Computed values

crystal  space group  method  isotropic aggregate V$_{P}$ [km/s]  shear sound speed (polycrystalline) [km/s]  Debye temperature from elastic constants [K]
ZnMgFeH6  F-43m  MACE-MPA-0+D3(BJ) (machine-learned potential)  7.070  3.769  666.5